crystal  symmetry  method  calculated energy band gap [eV]
ordered Na2S0.5Se0.5  #123  DFT (PBE)  2.28